Calculated properties

Within PBEsol on HSE06 geometries, a nitrogen–nitrogen defect pair (N_{O}–N_{O}) in monoclinic InGaZnO4 (space group P2/m, No. 10) (Ga and Zn ordered in rows, charge +2, spin 1, on the O site with 2 Ga and 2 Zn at a mean 1.99 Å and the O site with 3 In and 1 Zn at a mean 2.12 Å, about C1 symmetry, nucleus: In with 5 O at 2.08 to 2.31 Å and 1 N at 2.22 Å, 2.22 Å from the atom with the most spin) (remark: the ground state is unsure; the isotropic part lacks core polarization) is found to have an isotropic ¹¹⁵In hyperfine coupling a of 286 MHz and an axial ¹¹⁵In hyperfine coupling b (A∥ = a + 2b) of 13.9 MHz.
Cobalt at the indium position in c-In2O3 (charge -1, spin 3/2, on the In site with 6 O at a mean 2.19 Å, about C2 symmetry, nucleus: In with 6 O at 2.15 to 2.24 Å, 3.32 Å from the atom with the most spin, mean of 2 alike) was studied in r2SCAN on HSE06 geometries (remark: rough, as it's sensitive to the k-mesh; the isotropic part lacks core polarization), where its isotropic ¹¹⁵In hyperfine coupling a equals -12.1 MHz and its axial ¹¹⁵In hyperfine coupling b (A∥ = a + 2b) equals 0.33 MHz.
Within PBEsol on HSE06 geometries, a vacancy–sulfur defect pair (V_{P}–S_{P}) in InP (charge +1, spin 1/2, about C1 symmetry, nucleus: In with 4 P at 2.55 to 2.56 Å, 4.23 Å from the atom with the most spin) (remark: this charge is never the stable one; the isotropic part lacks core polarization) is found to have an isotropic ¹¹⁵In hyperfine coupling a of 134 MHz and an axial ¹¹⁵In hyperfine coupling b (A∥ = a + 2b) of 6.38 MHz.
Fe on Ga's site next to In on Ga's site in β-Ga2O3 (space group C2/m) (charge +1, spin 2, on the Ga site with 6 O at a mean 2.00 Å and the Ga site with 6 O at a mean 2.00 Å, about C1 symmetry, nucleus: In with 6 O at 2.06 to 2.21 Å, part of the defect, 3.12 Å from the atom with the most spin) was studied in DD-PBE0 on HSE06 geometries (remark: the ground state is unsure; the isotropic part lacks core polarization), where its isotropic ¹¹⁵In hyperfine coupling a equals 18.4 MHz and its axial ¹¹⁵In hyperfine coupling b (A∥ = a + 2b) equals 1.13 MHz.